t-ZrO2 (P42/nmc) (εxx = εyy = -2% referred to the polar phase's (101) plane, this phase's own lowest-energy orientation) was studied in GGA-PBEsol (remark: the same calculation in r2SCAN+rVV10 missed its lab check), where its direction-averaged clamped-strain static permittivity equals 40.7, its static εzz at fixed strain, z along the film normal and the fourfold axis at about 45° to z equals 40.6, its smallest principal component of the clamped static dielectric tensor equals 19.3, its intermediate principal value of the clamped static dielectric tensor equals 46.4 and its maximum principal static dielectric constant, strain-clamped equals 56.6. m-ZrO2 (space group P21/c) with substitutional Gd at 12.5% of cation sites and F at 6.25% of anion sites (zero stress, one Zr28Gd4O60F4 special quasirandom structure (SQS)) was studied in LDA, where its direction-averaged clamped-strain static permittivity equals 18.6, its smallest principal component of the clamped static dielectric tensor equals 15.8, its intermediate principal value of the clamped static dielectric tensor equals 19.5 and its maximum principal static dielectric constant, strain-clamped equals 20.4. Within GGA-PBEsol, monoclinic (P21/c) HfO2 with Sc on 6.25% of the cation sites and compensating vacancies on 1.56% of the O sites (clamped to the polar phase's (001) plane at -3% biaxial strain, in its own lowest orientation, one quasi-random Hf30Sc2O63 cell) (remark: not checked against measurements) is found to have a direction-averaged clamped-strain static permittivity of 17.0, a static εzz at fixed strain, z along the film normal, the long axis along z and the twofold axis normal to z of 15.0, a mean optical dielectric constant of 4.98, a smallest principal component of the clamped static dielectric tensor of 14.6, an intermediate principal value of the clamped static dielectric tensor of 17.7 and a maximum principal static dielectric constant, strain-clamped of 18.7. Within r²SCAN, ZrO2 with the monoclinic P21/c structure, La acceptors on 12.5% of the cation sublattice, O-site vacancies (3.12%) providing charge compensation (epitaxially strained to the (001) plane of the polar phase at +2% biaxial strain, in its own lowest-energy orientation, single Zr28La4O62 SQS) (remark: not checked against measurements) is found to have a direction-averaged clamped-strain static permittivity of 21.5, a static permittivity normal to the film at fixed strain, with its long axis in the film's plane and its twofold axis in the film's plane of 24.0, a mean optical dielectric constant of 4.74, a smallest principal component of the clamped static dielectric tensor of 18.6, an intermediate principal value of the clamped static dielectric tensor of 21.9 and a maximum principal static dielectric constant, strain-clamped of 24.0. Within r2SCAN+rVV10, Cd-doped tetragonal (P42/nmc) HfO2 with Cd on 9.38% of cation sites and compensating vacancies on 4.69% of O sites (zero stress, one Hf29Cd3O61 special quasirandom structure (SQS)) (remark: this method missed its lab check; the tetragonal cell is distorted, and is tetragonal only on average; linear only in small fields) is found to have a direction-averaged clamped-strain static permittivity of 30.9, a smallest principal component of the clamped static dielectric tensor of 23.5, an intermediate principal value of the clamped static dielectric tensor of 28.7 and a maximum principal static dielectric constant, strain-clamped of 40.5. Eu-doped tetragonal (P42/nmc) HfO2 with Eu on 6.25% of cation sites and compensating vacancies on 1.56% of O sites (zero stress, one Hf30Eu2O63 special quasirandom structure (SQS)) was studied in GGA-PBEsol (remark: the same calculation in r2SCAN+rVV10 missed its lab check; the tetragonal cell is distorted, and is tetragonal only on average; the cell is held, and may deform if free), where its direction-averaged clamped-strain static permittivity equals 54.8, its smallest principal component of the clamped static dielectric tensor equals 23.6, its intermediate principal value of the clamped static dielectric tensor equals 61.2 and its maximum principal static dielectric constant, strain-clamped equals 79.5. Within LDA, Ruddlesden-Popper Ca3Zr2O7 ((001) film at +2% biaxial strain, space group Cmc21, the ideal Ruddlesden-Popper cell's axes a ≤ b, single domain at 0 K and fixed strain) (remark: not checked against measurements) is found to have a mean static dielectric constant ε0 of 28.3, a static dielectric constant perpendicular to the film of 20.8, an a-axis static dielectric constant of 32.0, a b-axis static dielectric constant of 32.0 and a static permittivity εc of 20.8. Within r2SCAN+rVV10, polar orthorhombic (Pca21) ZrO2 with Y on 6.25% of the cation sites, Gd on 6.25% of the cation sites and compensating vacancies on 3.12% of the O sites (stress-free, one quasi-random Zr28Y2Gd2O62 cell) (remark: a more distorted form of the stress-free polar phase is lower) is found to have a direction-averaged clamped-strain static permittivity of 26.3, a long-axis (a) static dielectric constant, strain-clamped of 20.7, a clamped static relative permittivity along b of 25.7 and a static dielectric constant along the polar c axis at fixed strain of 32.6. Within LDA, polar orthorhombic (Pca21) ZrO2 with Y on 9.38% of the cation sites and V on 9.38% of the cation sites (stress-free, one quasi-random Zr26Y3V3O64 cell) is found to have a direction-averaged clamped-strain static permittivity of 33.8, a long-axis (a) static dielectric constant, strain-clamped of 29.8, a clamped static relative permittivity along b of 32.8 and a static dielectric constant along the polar c axis at fixed strain of 38.8. a perovskite SrTiO3/LaScO3 (111) superlattice (2 and 2 cation planes in turn, stress-free, space group P1, pseudocubic axes a ≤ b ≤ c, single domain at 0 K and fixed strain) was studied in LDA (remark: the same calculation in r2SCAN+rVV10 missed its lab check; the cell is polar, so this may be a frozen ferroelectric's response; omits the quantum motion that keeps real SrTiO3 non-polar), where its mean static dielectric constant ε0 equals 46.4, its static permittivity ε⊥ perpendicular to the layers equals 48.2, its a-axis static dielectric constant equals 46.7, its b-axis static dielectric constant equals 46.2 and its static permittivity εc equals 46.3. monoclinic P21/c Hf0.5Zr0.5O2 doped with 6.25% Sn on the cation sites (epitaxially strained to the (111) plane of the polar phase at 0% biaxial strain, in its own lowest-energy orientation, single Hf15Zr15Sn2O64 SQS) was studied in r2SCAN+rVV10 (remark: not checked against measurements; the monoclinic phase is strongly distorted), where its direction-averaged clamped-strain static permittivity equals 24.9, its εzz(0) at fixed strain, z along the film normal, long axis ≈55° and twofold axis ≈55° from z, z within its acute angle equals 21.1, its mean optical dielectric constant equals 4.68, its smallest principal component of the clamped static dielectric tensor equals 15.8, its intermediate principal value of the clamped static dielectric tensor equals 23.1 and its maximum principal static dielectric constant, strain-clamped equals 35.8. Within GGA-PBEsol, HfO2:Sc,P (9.38 and 9.38 cat%, respectively) in the monoclinic P21/c phase (zero stress, one Hf26Sc3P3O64 special quasirandom structure (SQS)) is found to have a direction-averaged clamped-strain static permittivity of 17.6, a smallest principal component of the clamped static dielectric tensor of 15.5, an intermediate principal value of the clamped static dielectric tensor of 16.8 and a maximum principal static dielectric constant, strain-clamped of 20.5.